When $\mathrm{F_{Te}}$ in zinc blende BeTe is calculated with r2SCAN with HSE06 band edges, the no. of unpaired e⁻ (charge +1) is 0.00, the no. of unpaired e⁻ (charge 0) is 1, the no. of unpaired e⁻ (charge -1) is 0.00 and the no. of unpaired e⁻ (charge -2) is 1.
When $\mathrm{Re_{Zn}}$ in wurtzite ZnO is calculated with r2SCAN with HSE06 band edges (remark: further charges may be stable), the no. of unpaired e⁻ (charge +3) is 2 and the no. of unpaired e⁻ (charge +2) is 1.